Computed values

When tetrakis(dimethylamido)hafnium adsorbed on a full inhibitor layer of CF3COOH (bound by CF3COOH + NH2* → C2O2F3* + NH3; 3.4 per nm²) on amorphous Si3N4 with 4.3 NH2 and 4.3 NH per nm² (1.16 nm² cell) is calculated with r2SCAN+rVV10 (remark: one patch of a glass that a learned potential made; the slab has a lower form), the shortest distance from the molecule's Hf to an inhibitor's F is 3.19 Å, the height of the precursor's Hf above the undisturbed layer's top heavy atom is 0.5 Å and the net Bader charge of the adsorbed molecule is 0.14 e.